Simulation summary

crystal	symmetry	system	theory	bulk elastic modulus [GPa]
Hf2CrN3	C2/m	C2/m order	MACE-MPA-0 (machine-learned potential)	207
1T-HfSe2	-	-	optB88-vdW	35
Sn2PbSi	P-4m2	-	PW91	39
InS	P63/mmc	-	PBE+D3(BJ)	30
K2PdC2	P-3m1	on the lattice of Rb2PdC2	DFT (PBEsol)	27
InGaAlN3	Cm	-	PET-MAD-S 1.6 (machine-learned potential)	179
Si8CGe7	C2	-	GFN1-xTB (tight binding)	89
MgHgSe2	P-4m2	lattice parameters set to CdHgSe2 values	CHGNet 0.3.0 (machine-learned potential)	35